Simulation summary

LDA predicts that Cd<sub>3</sub>Mg<sub>2</sub>Se<sub>3</sub>Te<sub>3</sub>Zn (space group Cm) (remark: doubtful: it includes the strain energy of another functional's geometry) has a mixing enthalpy with respect to R3m MgCdSeTe and R3m ZnCdSeTe of 1.024 meV per atom.